Calculated properties

1. GaAs, W interstitial (W$_\text{i}$): r2SCAN shortest W–Ga separation, defect charge +2 2.55 Å, shortest W–Ga separation, defect charge +1 2.51 Å, shortest W–Ga separation, defect charge 0 2.52 Å
2. GaSb, W interstitial (W$_\text{i}$): DD-RSH-CAM shortest W–Ga separation, defect charge +2 2.64 Å, shortest W–Ga separation, defect charge +1 2.60 Å, shortest W–Ga separation, defect charge 0 2.55 Å